| formula | functional | bond dissociation energy at 298 K (as an enthalpy) [kJ mol⁻¹] |
|---|---|---|
| gas-phase reaction MoBr5 → MoBr4 + Br | CCSD(T)//PBE0-D3(BJ) | 121.8 |